Simulation summary

## alpha-Bi$_{2}$SeO$_{5}$, under biaxial strain of +1.6% in the (100) plane, other dimensions fixed
PET-OMat-S+D3(BJ) (machine-learned potential) results
lowest optical phonon at the zone centre (negative if imaginary): -36.95 cm⁻¹

## MgMoN$_{2}$ (P6$_{3}$/mmc), uniaxially strained by -0.8% along [11$\bar{2}$0]
r2SCAN meta-GGA results
lowest optical phonon at the zone centre (negative if imaginary): 124.7 cm⁻¹
mean lattice thermal conductivity at 300 K: 56.02 W/(m K)
lattice thermal conductivity across the c axis at 300 K: 68.61 W/(m K)
lattice thermal conductivity along the c axis at 300 K: 30.84 W/(m K)
mean lattice thermal conductivity at 300 K with a single isotope of each element: 68.71 W/(m K)

## CaYTeSe (R3m)
PET-OMat-S (machine-learned potential) results
lowest optical phonon at the zone centre (negative if imaginary): 116.3 cm⁻¹

## LiCuHfBr$_{6}$ (R3)
rVV10 results
lowest optical phonon at the zone centre (negative if imaginary): 48.10 cm⁻¹

## SnSi$_{5}$ (I$\bar{4}$m2)
BEEF-vdW results
lowest optical phonon at the zone centre (negative if imaginary): 89.06 cm⁻¹

## BeSe (P4/nmm)
DFT-LDA results
lowest optical phonon at the zone centre (negative if imaginary): 131.5 cm⁻¹

## Cs3K2AuSb2 (R-3m)
r2SCAN+D4 results
lowest optical phonon at the zone centre (negative if imaginary): 35.94 cm⁻¹
mean electronic relative permittivity: 6.259
long-wavelength refractive index (mean over directions): 2.502

## MgHfIrZn (F$\bar{4}$3m)
DFT (PBEsol) results
lowest optical phonon at the zone centre (negative if imaginary): 102.9 cm⁻¹
electron-phonon coupling constant λ: 0.504
electrons' mean free path at 300 K: 4.030 nm